[DFT (LDA)] CoCdB2 (Amm2): near-Fermi-level density of states (DOS, window half-width ≈ 0.2 eV) = 0.554 states/eV per atom, mean Fermi speed = 2.987 10⁵ m/s
[SCAN] W2Mo (P-3m1), +0.75% biaxial strain in the (0001) plane: near-Fermi-level density of states (DOS, window half-width ≈ 0.2 eV) = 0.451 states/eV per atom, mean Fermi speed = 8.378 10⁵ m/s
[DFT-PBE] Hf2Pd (I4/mmm): near-Fermi-level density of states (DOS, window half-width ≈ 0.2 eV) = 0.655 states/eV per atom
[DFT-PBE] HfSnZr2Te8, sheet (remark: doubtful): near-Fermi-level density of states (DOS, window half-width ≈ 0.2 eV) = 0.288 states/eV per atom
[revPBE] CdGeSb4P2 (P-6m2), at 3 GPa (remark: doubtful): near-Fermi-level density of states (DOS, window half-width ≈ 0.2 eV) = 0.381 states/eV per atom
[DFT (LDA)] AuSbS2 (P4mm), -1.2% uniaxial strain along [110]: near-Fermi-level density of states (DOS, window half-width ≈ 0.2 eV) = 0.231 states/eV per atom, mean Fermi speed = 10.45 10⁵ m/s
[DFT-PBE] cubic VN: near-Fermi-level density of states (DOS, window half-width ≈ 0.2 eV) = 0.844 states/eV per atom
[DFT-r2SCAN] Pt3PdGe2Si2 (Pm), uniaxial strain ∥ [100]: +0.8%: near-Fermi-level density of states (DOS, window half-width ≈ 0.2 eV) = 0.237 states/eV per atom, strain energy = 0.462 meV per atom, stress along the uniaxial loading direction (positive for tension) = 1.300 GPa
[DFT-PBEsol] ZrWS2Se2, sheet (remark: doubtful): near-Fermi-level density of states (DOS, window half-width ≈ 0.2 eV) = 0.490 states/eV per atom
[SCAN] Li4Na2HgPb (P4/mmm): near-Fermi-level density of states (DOS, window half-width ≈ 0.2 eV) = 0.438 states/eV per atom
[DFT-r2SCAN] ZnGa2As2 (Cmmm) (remark: doubtful: the k-mesh, or the interpolation on it, may be too coarse): near-Fermi-level density of states (DOS, window half-width ≈ 0.2 eV) = 0.365 states/eV per atom
[DFT-r2SCAN] NbBiI (P3m1): near-Fermi-level density of states (DOS, window half-width ≈ 0.2 eV) = 1.019 states/eV per atom, mean Fermi speed = 2.891 10⁵ m/s
[DFT-PBEsol] B2 NiGa (Pm-3m), -3% biaxial strain in the (110) plane, other dimensions held: near-Fermi-level density of states (DOS, window half-width ≈ 0.2 eV) = 0.396 states/eV per atom, mean Fermi speed = 7.641 10⁵ m/s, strain energy = 31.07 meV per atom, direction-averaged in-plane stress σip (positive for tension) = -14.70 GPa
[DFT-r2SCAN] BeAl (P-6m2): near-Fermi-level density of states (DOS, window half-width ≈ 0.2 eV) = 0.369 states/eV per atom, mean Fermi speed = 12.14 10⁵ m/s
[DFT-r2SCAN] Zn2PBr (P-6m2): near-Fermi-level density of states (DOS, window half-width ≈ 0.2 eV) = 0.117 states/eV per atom
[AM05] Sr2TiNbO6 (P4/mmm), shear strain of +2.25% between the [110] and [001] directions: near-Fermi-level density of states (DOS, window half-width ≈ 0.2 eV) = 0.207 states/eV per atom, strain energy = 1.785 meV per atom, shearing stress = 2.049 GPa
[DFT-PBEsol] tetragonal BaFe2As2 (I4/mmm), -1.2% biaxial strain in the (001) plane: near-Fermi-level density of states (DOS, window half-width ≈ 0.2 eV) = 0.751 states/eV per atom, strain energy = 2.307 meV per atom, direction-averaged in-plane stress σip (positive for tension) = -1.441 GPa
[DFT (LDA)] LaAu2 (P6/mmm): near-Fermi-level density of states (DOS, window half-width ≈ 0.2 eV) = 0.786 states/eV per atom, mean Fermi speed = 4.511 10⁵ m/s
[PW91] rock-salt ZrN: near-Fermi-level density of states (DOS, window half-width ≈ 0.2 eV) = 0.338 states/eV per atom, mean Fermi speed = 10.07 10⁵ m/s
[DFT-PBE] MoW3 (Ama2) (remark: doubtful): near-Fermi-level density of states (DOS, window half-width ≈ 0.2 eV) = 0.423 states/eV per atom
[DFT-r2SCAN] LaAgPb5 (P4/mmm): near-Fermi-level density of states (DOS, window half-width ≈ 0.2 eV) = 0.425 states/eV per atom
[DFT-PBE] SrScB4C4 (P4/m), uniaxial strain ∥ [110]: -2%: near-Fermi-level density of states (DOS, window half-width ≈ 0.2 eV) = 0.112 states/eV per atom
[DFT-r2SCAN] WC-type ZrTe (remark: doubtful): near-Fermi-level density of states (DOS, window half-width ≈ 0.2 eV) = 0.145 states/eV per atom
[DFT-r2SCAN] HfNbO4 (R-3m): near-Fermi-level density of states (DOS, window half-width ≈ 0.2 eV) = 0.978 states/eV per atom